1. ScNb2Pt9 (P4/mmm, no. 123): r2SCAN L* value 81, color coordinate a* 0.00, CIE b* -2, CIE 1976 a,b chroma 2
2. Y2Pt4Ga5 (Fmmm, no. 69): r2SCAN average Bader volume of Y 15.8 Å^3, average Bader volume of Pt 23.1 Å^3, average Bader volume of Ga 15.2 Å^3
3. RbAu3Se2 (P-3m1, no. 164): r²SCAN+rVV10 shifted to the HSE06 gap long-wavelength refractive index 2.64, high-frequency dielectric constant 6.96, n at 589 nm 2.97, double refraction at long wavelengths 0.145, double refraction for 589 nm light 0.309, optical absorption edge at 1 μm⁻¹ (direct transitions only) 2.55 eV
4. HgHfSe2 (R-3m, no. 166): r²SCAN+SOC valence-band spin-splitting energy 0.00 meV, valence-band spin-splitting coefficient α 0.00 eV Å, energy separation of the spin-split conduction bands 0.00 meV, conduction-band spin-splitting constant α 0.00 eV Å